CsLiTeCl6 in P312 (pressurized to 2 GPa) was studied in DFT-r2SCAN, where its total (electronic + ionic) dielectric constant equals 8.

Within DFT (LDA), Ti3VC2P2 in P3m1 is found to have a DOS near E_F (about ±0.2 eV) of 0.522 states/eV per atom.